First-principles data

Within DFT-r2SCAN, AgAlSnSe4 (I-4) is found to have a mean atomic volume of 27 Å³/atom.
Within DFT-r2SCAN, Hf3Fe8Al (R3m) is found to have a formation energy of -0.2 eV per atom.